Relaxed structures from a DFT study of Hg on Zn's site at the perfect basal screw dislocation in ZnO (P63mc)

They can include metastable forms and reference structures, such as a clean host or a free molecule. Learned potentials proposed many of the starting structures, and made any amorphous part.

The defect in the dipole's cell (HgO288Zn287, charge -2), relaxed in r2SCAN:
576
Lattice="16.8602 -15.5683 1.6174 16.7856 15.5684 -1.618 0 0 12.941" pbc="T T T"
O 23.572 7.459 -0.67
Zn 10.484 8.084 -0.658
O 12.35 7.467 -0.47
Zn 21.716 8.1 -0.477
O 21.717 10.079 -0.466
Zn 12.361 10.665 -0.484
O 21.708 4.891 -0.383
Zn 12.359 5.492 -0.399
O 17.966 7.483 -0.384
Zn 16.096 8.1 -0.381
O 16.099 10.074 -0.386
Zn 17.966 10.7 -0.379
O 16.104 4.879 -0.304
Zn 17.969 5.509 -0.298
O 17.963 12.675 -0.3
Zn 16.091 13.293 -0.295
O 12.338 2.274 -0.185
Zn 21.688 2.92 -0.216
O 17.96 2.288 -0.134
Zn 16.093 2.908 -0.128
O 16.132 -0.304 0.126
O 21.702 -0.316 0.139
Zn 18 0.32 0.115
Zn 12.383 0.313 0.194
Zn 23.541 0.347 0.23
O 3.934 2.285 0.211
Zn 30.11 2.905 0.206
Zn 16.131 -2.276 0.294
O 12.388 -2.908 0.382
Zn 21.742 -2.285 0.371
O 10.54 -0.307 0.413
O 26.309 2.231 0.407
Zn 7.715 2.859 0.46
Zn 23.613 -4.895 0.628
O 23.593 -2.926 0.556
Zn 10.531 -2.271 0.584
O 7.715 4.836 0.586
Zn 26.362 5.487 0.628
O 10.529 -5.498 0.682
O 27.349 -5.505 0.933
Zn 24.512 8.097 0.947
Zn 6.793 -4.857 0.97
O 6.788 -2.878 1.012
Zn 27.361 -2.341 0.986
O 27.439 -0.395 0.977
O 24.53 4.839 1.038
Zn 9.549 5.47 1.003
O 9.545 7.449 0.96
O 20.77 7.486 1.139
Zn 13.292 8.083 1.149
O 13.299 10.056 1.136
O 29.228 -2.935 1.235
Zn 4.925 -2.273 1.226
Zn 24.53 2.856 1.161
O 13.301 4.872 1.219
Zn 20.774 5.512 1.238
O 15.162 7.472 1.236
Zn 18.904 8.105 1.233
O 18.906 10.081 1.237
Zn 15.159 10.696 1.232
Zn 20.775 10.699 1.152
Zn 6.783 0.349 1.29
O 9.488 2.239 1.253
O 18.908 4.886 1.318
Zn 15.166 5.498 1.314
O 15.156 12.67 1.322
Zn 18.902 13.295 1.319
O 4.939 -0.3 1.436
Zn 29.217 0.314 1.402
O 20.762 2.281 1.411
Zn 13.286 2.905 1.434
O 32.965 -0.303 1.497
Zn 1.185 0.322 1.5
O 15.151 2.284 1.489
Zn 18.902 2.913 1.482
O 18.939 -0.302 1.736
Zn 15.192 0.316 1.742
O 15.192 -13.28 1.758
Zn 18.936 -12.653 1.76
O 13.332 -0.311 1.815
Zn 20.808 0.324 1.775
O 29.15 2.27 1.823
Zn 4.879 2.913 1.83
O 18.946 -10.681 1.922
Zn 15.206 -10.066 1.929
O 15.194 -2.899 1.913
Zn 18.941 -2.275 1.91
O 24.418 -0.367 1.855
O 13.343 -10.695 2.03
Zn 20.813 -10.062 2.002
O 15.2 -8.09 2.003
Zn 18.945 -7.465 2.005
O 18.945 -5.49 1.996
Zn 15.2 -4.873 2.003
O 20.807 -2.898 2
Zn 13.325 -2.281 1.998
Zn 9.549 0.328 2.02
Zn 27.307 2.935 2.021
O 20.81 -8.089 2.099
Zn 13.333 -7.47 2.091
O 13.335 -5.496 2.102
Zn 20.816 -4.874 2.076
O 6.709 2.248 2.051
O 9.574 -2.894 2.205
Zn 24.542 -2.306 2.174
O 27.336 4.896 2.237
Zn 6.763 5.471 2.206
O 9.578 -8.103 2.279
Zn 24.554 -7.482 2.289
O 24.559 -5.5 2.258
Zn 9.587 -4.871 2.299
O 7.731 -5.492 2.586
Zn 26.412 -4.864 2.555
O 26.402 -2.876 2.641
Zn 7.743 -2.253 2.637
O 10.505 4.85 2.62
Zn 23.583 5.487 2.65
O 23.573 7.467 2.561
Zn 10.485 8.085 2.576
O 3.983 -2.893 2.84
Hg 26.377 0.345 2.835
O 23.559 2.248 2.823
Zn 12.358 5.492 2.837
O 12.349 7.466 2.767
O 17.966 7.482 2.849
Zn 21.717 8.102 2.757
O 16.1 10.075 2.847
O 21.717 10.081 2.769
Zn 12.357 10.678 2.753
Zn 30.144 -2.279 2.855
O 7.792 -0.28 2.866
Zn 10.482 2.889 2.871
O 16.104 4.879 2.931
O 21.715 4.883 2.852
Zn 17.97 5.508 2.934
Zn 16.097 8.1 2.853
Zn 17.967 10.7 2.856
O 17.963 12.675 2.935
Zn 16.092 13.294 2.941
O 30.143 -0.304 3.04
O 12.338 2.273 3.048
Zn 21.716 2.909 3.023
O 2.129 -0.301 3.113
Zn 3.992 0.334 3.06
Zn 32.013 0.317 3.11
O 17.96 2.289 3.099
Zn 16.094 2.908 3.106
O 17.996 -13.28 3.375
Zn 16.131 -12.657 3.376
O 16.135 -0.303 3.361
O 21.737 -0.301 3.411
Zn 12.382 0.313 3.428
Zn 18.002 0.322 3.351
O 3.932 2.284 3.444
Zn 30.103 2.913 3.437
O 16.143 -10.685 3.548
Zn 18.009 -10.059 3.538
O 18.001 -2.894 3.529
Zn 16.132 -2.275 3.529
Zn 23.591 0.336 3.518
O 21.754 -10.683 3.619
Zn 12.406 -10.056 3.645
O 18.006 -8.085 3.623
Zn 16.137 -7.466 3.62
O 16.14 -5.492 3.622
Zn 18.008 -4.869 3.613
O 12.387 -2.91 3.617
Zn 21.75 -2.274 3.615
O 10.539 -0.308 3.647
O 12.394 -8.083 3.71
Zn 21.757 -7.475 3.714
O 21.756 -5.497 3.695
Zn 12.389 -4.884 3.718
O 26.338 2.489 3.729
Zn 7.714 2.859 3.694
O 23.611 -2.891 3.828
Zn 10.53 -2.272 3.819
O 7.714 4.837 3.819
O 23.614 -8.117 3.906
Zn 10.52 -7.487 3.905
O 10.528 -5.505 3.918
Zn 23.618 -4.868 3.88
Zn 26.375 5.454 3.877
O 27.351 -5.504 4.167
Zn 6.795 -4.86 4.207
O 6.788 -2.881 4.247
Zn 9.549 5.469 4.237
O 9.545 7.448 4.194
Zn 24.519 8.084 4.184
Zn 27.363 -2.282 4.289
O 24.516 4.889 4.285
Zn 24.52 2.909 4.431
O 20.771 7.486 4.372
Zn 13.291 8.089 4.384
O 13.298 10.062 4.37
Zn 20.774 10.7 4.386
O 29.223 -2.92 4.474
Zn 4.926 -2.274 4.46
Zn 6.782 0.348 4.524
O 9.487 2.239 4.487
O 13.302 4.871 4.453
Zn 15.165 5.501 4.547
Zn 20.777 5.51 4.468
O 15.161 7.475 4.47
Zn 18.904 8.104 4.467
O 18.906 10.08 4.471
Zn 15.16 10.693 4.467
O 20.759 2.292 4.644
O 18.908 4.891 4.552
O 15.163 12.665 4.558
Zn 18.902 13.296 4.554
O 4.939 -0.301 4.669
O 27.467 -0.344 4.67
O 32.963 -0.301 4.725
Zn 1.185 0.323 4.731
Zn 29.28 0.335 4.709
O 15.151 2.284 4.722
Zn 13.285 2.904 4.667
Zn 18.899 2.918 4.715
O 15.185 -13.282 4.991
Zn 18.935 -12.652 4.992
O 13.331 -0.312 5.049
O 18.94 -0.3 4.973
Zn 15.191 0.315 4.975
Zn 20.802 0.34 5.017
O 15.194 -2.898 5.147
Zn 18.941 -2.273 5.145
O 29.195 2.292 5.081
Zn 4.878 2.912 5.064
O 18.947 -10.68 5.155
Zn 15.205 -10.063 5.165
Zn 20.814 -10.059 5.236
O 15.201 -8.088 5.239
Zn 18.945 -7.465 5.239
O 18.946 -5.489 5.231
Zn 15.201 -4.872 5.238
O 20.805 -2.896 5.235
Zn 13.324 -2.283 5.232
O 24.623 -0.271 5.195
O 13.34 -10.687 5.264
O 20.811 -8.086 5.333
Zn 13.334 -7.467 5.328
O 13.336 -5.493 5.338
Zn 20.816 -4.872 5.312
Zn 9.548 0.327 5.254
O 6.708 2.247 5.285
Zn 27.357 2.938 5.342
O 9.573 -2.896 5.439
Zn 24.569 -2.246 5.435
Zn 6.762 5.469 5.441
O 9.584 -8.119 5.52
Zn 24.552 -7.488 5.524
O 24.554 -5.51 5.495
Zn 9.587 -4.874 5.533
O 27.342 4.905 5.517
O 7.733 -5.5 5.822
Zn 26.407 -4.882 5.793
O 23.571 7.478 5.806
Zn 10.485 8.078 5.812
O 26.388 -2.911 5.887
Zn 7.743 -2.253 5.871
O 10.505 4.849 5.854
Zn 23.575 5.501 5.902
O 12.351 7.464 6.001
Zn 21.712 8.105 5.992
O 21.716 10.084 6.004
Zn 12.353 10.683 5.988
O 3.983 -2.891 6.075
Zn 30.152 -2.278 6.097
O 7.792 -0.28 6.1
O 23.529 2.267 6.057
Zn 10.482 2.888 6.105
O 21.709 4.897 6.093
Zn 12.359 5.49 6.071
O 17.966 7.484 6.084
Zn 16.096 8.1 6.088
O 16.101 10.074 6.084
Zn 17.968 10.699 6.09
Zn 26.361 0.348 6.153
O 16.103 4.881 6.165
Zn 17.969 5.51 6.168
O 17.967 12.673 6.171
Zn 16.096 13.291 6.179
O 2.129 -0.3 6.346
O 30.203 -0.314 6.32
Zn 3.993 0.333 6.294
O 12.338 2.272 6.282
O 17.957 2.291 6.332
Zn 16.091 2.91 6.339
Zn 21.695 2.926 6.263
Zn 32.052 0.321 6.363
O 17.997 -13.279 6.608
Zn 16.131 -12.656 6.605
O 16.132 -0.304 6.595
O 21.753 -0.299 6.637
Zn 17.997 0.324 6.584
Zn 12.381 0.312 6.661
O 3.933 2.283 6.679
Zn 30.139 2.915 6.698
O 16.144 -10.684 6.782
Zn 18.01 -10.059 6.772
Zn 18.008 -4.869 6.847
O 17.999 -2.894 6.763
Zn 16.13 -2.276 6.764
Zn 21.748 -2.273 6.849
Zn 23.593 0.359 6.761
O 21.752 -10.684 6.853
Zn 12.413 -10.056 6.888
O 12.396 -8.082 6.948
O 18.006 -8.085 6.857
Zn 16.138 -7.466 6.856
Zn 21.758 -7.472 6.949
O 16.14 -5.491 6.857
O 21.758 -5.494 6.93
O 12.387 -2.91 6.852
O 10.538 -0.309 6.881
O 26.316 2.25 6.911
Zn 7.714 2.855 6.928
Zn 12.39 -4.884 6.955
O 23.612 -8.121 7.142
Zn 10.523 -7.485 7.135
Zn 23.619 -4.858 7.109
O 23.609 -2.881 7.056
Zn 10.53 -2.273 7.053
O 7.714 4.832 7.053
Zn 26.367 5.497 7.123
O 10.528 -5.503 7.153
O 27.354 -5.515 7.403
Zn 6.795 -4.861 7.438
O 9.543 7.443 7.429
Zn 24.512 8.103 7.424
O 6.789 -2.88 7.481
Zn 27.355 -2.27 7.499
O 24.532 4.858 7.517
Zn 9.548 5.465 7.472
Zn 24.535 2.88 7.647
O 20.769 7.492 7.61
Zn 13.291 8.09 7.617
O 13.297 10.063 7.602
Zn 20.775 10.7 7.623
O 29.212 -2.914 7.708
Zn 4.927 -2.275 7.696
O 27.38 -0.315 7.725
O 9.488 2.238 7.722
O 13.301 4.869 7.687
Zn 20.768 5.518 7.708
O 15.16 7.475 7.705
Zn 18.901 8.106 7.704
O 18.907 10.082 7.708
Zn 15.16 10.692 7.702
Zn 6.784 0.347 7.759
O 18.903 4.892 7.788
Zn 15.164 5.501 7.782
O 15.158 12.665 7.793
Zn 18.904 13.294 7.79
O 4.94 -0.301 7.904
Zn 29.218 0.314 7.92
O 20.747 2.289 7.879
Zn 13.284 2.902 7.902
O 32.983 -0.307 7.978
Zn 1.198 0.323 7.973
O 15.15 2.284 7.956
Zn 18.89 2.919 7.95
O 15.213 -13.279 8.235
Zn 18.935 -12.653 8.225
O 18.938 -0.301 8.203
Zn 15.187 0.316 8.209
Zn 20.801 0.336 8.242
O 13.328 -0.311 8.284
O 29.17 2.279 8.303
Zn 4.878 2.911 8.298
O 18.947 -10.68 8.39
Zn 15.214 -10.061 8.403
O 15.192 -2.9 8.382
Zn 18.937 -2.274 8.379
O 24.614 -0.274 8.414
O 13.35 -10.684 8.508
Zn 20.814 -10.06 8.47
O 15.203 -8.087 8.475
Zn 18.945 -7.465 8.474
O 18.945 -5.49 8.465
Zn 15.2 -4.874 8.473
Zn 20.815 -4.873 8.546
O 20.802 -2.897 8.466
Zn 13.323 -2.281 8.467
Zn 9.549 0.326 8.49
O 6.709 2.247 8.521
Zn 27.318 2.899 8.52
O 20.81 -8.087 8.566
Zn 13.333 -7.471 8.569
O 13.335 -5.496 8.576
O 24.555 -5.508 8.725
O 9.574 -2.893 8.675
Zn 24.567 -2.249 8.665
O 27.33 4.862 8.732
Zn 6.762 5.464 8.674
O 9.58 -8.094 8.761
Zn 24.552 -7.486 8.757
Zn 9.588 -4.87 8.767
Zn 26.408 -4.878 9.02
O 23.572 7.466 9.038
Zn 10.486 8.074 9.043
O 7.731 -5.487 9.06
O 26.389 -2.906 9.104
Zn 7.743 -2.254 9.106
O 10.505 4.848 9.09
Zn 23.578 5.487 9.129
O 12.352 7.461 9.234
Zn 21.714 8.104 9.229
O 21.717 10.082 9.241
Zn 12.352 10.68 9.221
O 3.986 -2.892 9.312
Zn 30.148 -2.28 9.329
O 7.792 -0.281 9.336
Zn 26.36 0.336 9.305
O 23.525 2.26 9.277
Zn 10.482 2.887 9.341
O 21.709 4.894 9.325
Zn 12.36 5.488 9.306
O 17.965 7.485 9.321
Zn 16.095 8.099 9.324
O 16.101 10.073 9.318
Zn 17.967 10.699 9.326
O 16.1 4.881 9.4
Zn 17.965 5.511 9.406
O 17.967 12.673 9.405
Zn 16.096 13.292 9.41
O 30.173 -0.313 9.527
Zn 4 0.334 9.531
O 12.339 2.273 9.52
Zn 21.692 2.922 9.492
O 2.139 -0.302 9.586
Zn 32.028 0.316 9.59
O 17.952 2.29 9.567
Zn 16.086 2.91 9.575
O 18.008 -13.279 9.848
O 16.126 -0.305 9.828
Zn 17.989 0.323 9.813
Zn 16.145 -12.655 9.854
O 21.745 -0.303 9.863
Zn 12.382 0.313 9.899
O 3.937 2.284 9.917
Zn 30.117 2.903 9.921
O 16.148 -10.683 10.022
Zn 18.013 -10.059 10.009
O 17.996 -2.897 9.996
Zn 16.127 -2.277 9.999
Zn 23.587 0.353 9.98
O 21.751 -10.686 10.087
Zn 12.4 -10.07 10.123
O 18.007 -8.085 10.093
Zn 16.139 -7.467 10.093
O 16.138 -5.492 10.093
Zn 18.007 -4.871 10.082
O 12.388 -2.907 10.089
Zn 21.743 -2.277 10.082
O 10.539 -0.307 10.118
O 26.306 2.24 10.12
O 12.39 -8.094 10.184
Zn 21.758 -7.476 10.182
O 21.755 -5.499 10.163
Zn 12.392 -4.88 10.191
Zn 7.714 2.858 10.165
Zn 23.617 -4.864 10.34
O 23.603 -2.887 10.281
Zn 10.53 -2.271 10.289
O 7.714 4.836 10.29
Zn 26.368 5.481 10.345
O 23.611 -8.126 10.372
Zn 10.526 -7.473 10.377
O 10.529 -5.496 10.391
O 27.354 -5.519 10.63
Zn 6.793 -4.855 10.678
O 6.789 -2.877 10.719
Zn 27.351 -2.28 10.722
O 24.531 4.85 10.746
Zn 9.55 5.466 10.708
O 9.547 7.445 10.666
Zn 24.514 8.094 10.657
O 20.769 7.489 10.845
O 13.298 10.056 10.833
O 29.21 -2.917 10.943
Zn 4.926 -2.273 10.933
O 27.371 -0.32 10.869
Zn 24.529 2.871 10.868
O 13.301 4.871 10.925
Zn 20.769 5.515 10.942
O 15.162 7.473 10.942
Zn 13.291 8.084 10.851
Zn 18.902 8.106 10.94
O 18.905 10.081 10.944
Zn 15.16 10.691 10.936
Zn 20.774 10.699 10.859
Zn 6.785 0.349 10.995
O 9.488 2.24 10.958
O 18.903 4.891 11.023
Zn 15.166 5.499 11.02
O 15.163 12.663 11.025
Zn 18.902 13.296 11.025
O 4.941 -0.3 11.143
Zn 29.204 0.303 11.144
O 20.745 2.289 11.109
Zn 13.285 2.904 11.14
O 32.98 -0.305 11.199
Zn 1.195 0.323 11.203
O 15.151 2.284 11.195
Zn 18.886 2.919 11.185
O 18.922 -0.306 11.432
Zn 15.191 0.316 11.447
O 15.198 -13.282 11.467
Zn 18.941 -12.652 11.466
O 13.331 -0.309 11.52
Zn 20.78 0.334 11.461
O 29.16 2.269 11.534
Zn 4.88 2.913 11.537
O 18.948 -10.68 11.628
Zn 15.205 -10.065 11.637
O 15.193 -2.9 11.619
Zn 18.934 -2.277 11.613
O 24.6 -0.284 11.625
O 13.342 -10.695 11.74
Zn 20.816 -10.062 11.706
O 15.2 -8.09 11.71
Zn 18.945 -7.467 11.71
O 18.942 -5.492 11.701
Zn 15.199 -4.874 11.71
O 20.797 -2.905 11.696
Zn 13.325 -2.279 11.704
Zn 9.55 0.329 11.726
Zn 27.308 2.894 11.734
O 20.811 -8.089 11.8
Zn 13.331 -7.474 11.802
O 13.335 -5.5 11.81
Zn 20.814 -4.88 11.78
O 6.71 2.249 11.757
O 9.573 -2.891 11.911
Zn 24.556 -2.26 11.896
Zn 6.764 5.469 11.913
O 9.581 -8.109 11.991
Zn 24.551 -7.502 11.988
O 24.55 -5.527 11.952
Zn 9.586 -4.867 12.004
O 27.326 4.856 11.958
Zn 26.402 -4.9 12.246
O 7.732 -5.494 12.294
O 26.377 -2.93 12.316
Zn 7.743 -2.25 12.343
O 10.505 4.85 12.327
Zn 23.579 5.479 12.361
O 3.983 -2.893 12.547
Zn 26.345 0.334 12.46
O 23.522 2.259 12.503
Zn 30.152 -2.282 12.561
O 7.793 -0.278 12.573
Zn 10.483 2.889 12.577
O 30.19 -0.315 12.736
O 2.131 -0.3 12.822
Zn 3.994 0.334 12.767
Zn 32.038 0.321 12.814
O 18.001 -13.279 13.081
Zn 16.136 -12.656 13.083
Zn 18.011 -10.059 13.245
O 18 -2.896 13.236
O 16.145 -10.685 13.254
O 21.754 -10.683 13.325
O 18.007 -8.085 13.329
Zn 16.138 -7.468 13.327
O 16.139 -5.493 13.328
Zn 18.008 -4.871 13.318
Zn 12.396 -10.073 13.356
O 12.389 -8.097 13.418
Zn 21.754 -7.484 13.419
O 21.746 -5.508 13.4
Zn 12.391 -4.88 13.424
O 23.614 -8.119 13.615
Zn 10.525 -7.476 13.608
